Q: What does r2SCAN meta-GGA give for a carbon dangling bond (three silicon neighbors) with added hydrogen near the interface between SiO2 and the polar faces of 4H-SiC (model 3) (in the 4H-SiC, 0.9 Å away from interface 2 with SiO2, C face (000-1)) (remark: one site in one model; shallow levels aren't counted; a lower structure may be missing)?
A: The charge state stable throughout the bandgap of 4H-SiC is 0.00 e.